Simulation summary

hybrid DFT (HSE06) predicts that a (10-10)-oriented film of MgNi2In (around 11 Å in thickness, indices relative to the ordered structure's axes, outermost In exchanged for Al) has a vacuum work function of 4.3 eV.
DFT (r2SCAN) predicts that the (010) surface plane of NbW3Mo [Fmm2] (thickness t = 4.5 Å) has a vacuum work function of 4.6 eV.
vdW-DF-cx gives the (110) surface of TiIrCuAl [F-43m] (10.7 Å film) a vacuum work function of 4.1 eV.
vdW-DF predicts that the (110) surface of Zr2N [I41/amd] (7.9 Å film) has a vacuum work function of 2.7 eV.